DFT results

r2SCAN+D3(BJ) gives a 2D form of Mo2SSe2Te [Cm, #8] (1 layer) (remark: doubtful) an E_vac − E_VBM of 5.11 eV.
GGA-PBEsol predicts that a (11-20)-oriented hexagonal La2O2S surface (4.0 Å film) has an E_vac − E_VBM of 4.61 eV.
GGA-PBEsol gives a neutral S vacancy (VS) in In2Pd3S2 [R-3m, #166] (28-atom cell) a DOS near E_F (about ±0.4 eV) of 0.452 states/eV per atom.
HISS predicts that NbGe2 [P3_212, #153] has a DOS near E_F (about ±0.4 eV) of 0.281 states/eV per atom.
LDA gives neutral H at an interstitial site (H_i) in Ge8S3Te5 [Pm, #6] (32-atom cell, from the pure elements) (remark: doubtful: it includes the strain energy of another functional's geometry) an energy of formation of 0.81 eV.
r²SCAN predicts that Ti substituting for Sc in ScCu2InO4 [C2/m] (1 in 4) has a total spin magnetic moment of the cell of 0.938 μB and a highest spin moment of any atom of 0.705 μB.
HISS gives a (11-20)-oriented Cu2NiCo surface [P-6m2, #187] (3.7 Å film) (remark: doubtful: the k-mesh, or the interpolation on it, may be too coarse) a workfunction of 4.30 eV.
HSE06 predicts that SnGe2Si4C3 [Cm, #8] (remark: doubtful: it includes the strain energy of another functional's geometry) has an enthalpy of mixing ΔH_mix from the Cm end members Sn3Si4C3 and Ge3Si4C3 of 4.230 meV atom⁻¹.